Simulation summary

crystal  symmetry  case  theory  remark  result
Ag3Al(001) slab  C2/c  slab thickness = 4.7 Å  GGA-PBEsol  -  work function 4.57 eV
MoRh2(001) slab  Pnma  slab thickness = 4.1 Å  r²SCAN+SOC  doubtful: it includes the strain energy of another functional's geometry  surface energy 2.84 J/m²
Ag2SiTe3  Cm  -  GGA-PBEsol  -  volume 29.5 Å³ per atom
FrAgSnCl2F4  C2  -  r²SCAN  -  theoretical band gap 3.06 eV
SrH2S2  P-3m1  sheet, 1 layer  DFT-LDA  -  mean electron mass 0.46 electron masses
NaScBi2O6  R3  Sb substituting for Bi (site 1 of 2), 1 in 8  BEEF-vdW  -  substitution energy -2.06 eV
W3PN2  P-62c  -  rSCAN  doubtful: it includes the strain energy of another functional's geometry  energy of mixing from WN and WP in the P-6m2 structure 275.9 meV/atom
Nb2Mo2AlC3  P63/mmc  P substituting for C (next to 3 Mo and 3 Nb), 4.17% P  HSE  -  density of states within about 0.4 eV of the Fermi level 0.367 states/eV per atom